Crystal	Space group	Method	Average lattice thermal conductivity at 300 K [W/mK]	Lattice contribution to the thermal conductivity normal to the c axis at 300 K [W/mK]	Isotopically pure lattice thermal conductivity κ<sub>pure</sub> at 300 K, averaged over x, y and z [W/mK]
CdZn4Te5	I-4m2	PET-MAD-S 1.6 (machine-learned potential)	8.671	10.17	8.913